Calculated properties

Crystal & Case & Functional & Remark & Enthalpy at 298 K with respect to the infinitely separated reactants [kJ mol⁻¹] \\
\hline
product complex for the gas-phase abstraction reaction AlH(CH$_{3}$)$_{2}$ + O → AlH(CH$_{2}$)(CH$_{3}$) + OH & triplet electronic state & PBE0-D3(BJ)//ωB97X-D3(BJ) & not checked against measurements & -231.5 \\
reaction intermediate of RuCl4 + N2H4 → Ru(NH2)2Cl4 (oxidative addition, gas phase) & singlet state, after bond formation but before bond cleavage & PBE0-D3(BJ)//ωB97X-D3(BJ) & not checked against measurements; a ground state's spin is unsure; spin-contaminated & -121.4 \\
the reactant complex of the gas-phase ligand exchange MoI4 + SiH2Cl2 → MoHI3 + SiHCl2I & triplet & PBE0-D3(BJ)//ωB97X-D3(BJ) & not checked against measurements & -12.5 \\
product complex of the gas-phase ligand exchange Ta((CH3)3CN)(N(CH3)2)3 + SiH2Cl2 → Ta((CH3)3CN)(N(CH3)2)2Cl + SiH2ClN(CH3)2 & spin-zero state & PBE0-D3(BJ)//ωB97X-D3(BJ) & not checked against measurements & -136.8 \\
product complex of the gas-phase protolysis NbCp(CO)4 + HCl → NbCl(CO)4 + CpH & spin-zero state & PBE0-D3(BJ)//ωB97X-D3(BJ) & not checked against measurements & 80.3 \\
reactant complex of the gas-phase abstraction Rh(Me-amd)(CO)2 + F → Rh(CH3NC(CH3)NCH2)(CO)2 + HF & doublet; Me-amd: N,N'-dimethylacetamidinate & PW6B95-D3(BJ)//ωB97X-D3(BJ) & not checked against measurements & -233.9 \\
product complex (PC) for RuCl2(CO)3 + HI → RuClI(CO)3 + HCl (protolysis, gas phase) & spin singlet & r2SCAN-D4//ωB97X-D3(BJ) & not checked against measurements & -92.7 \\
product complex of the gas-phase abstraction MoH2(EtCp)2 + OH → MoH(EtCp)2 + H2O & multiplicity: doublet & PW6B95-D3(BJ)//ωB97X-D3(BJ) & not checked against measurements & -233.8 \\